Simulation summary

formula & system & method & remark & result \\
\hline
XeF$_{2}$ on clean monoclinic HfO$_{2}$(001) & molecularly adsorbed at 0.95 per nm² & r2SCAN+rVV10 & the surface is metastable, as it has a lower form; at best metastable, as a reacted form is lower in r2SCAN+rVV10 & net Bader charge of the adsorbate -0.01 e; adsorbate-induced shift of the vacuum level -0.47 eV \\
amorphous SiO$_{2}$ with 4.1 OH/nm² & band of the scissor of CH2 bonded to two C (mixed with the antisymmetric deformation of CH3 bonded to C; one mode per cell) at the reacting site after the step O-H* + O-Si(nPr)Cl2* → (O)2Si(nPr)Cl* + HCl (earlier: Si(nPr)Cl3 binds at O-H and loses Cl as HCl), 1.5 nm² supercell & r2SCAN+rVV10 & not checked against measurements; one small patch, and a learned potential made the glass; the product may have lower forms & surface-normal component of the infrared intensity per cell 0.5 km/mol \\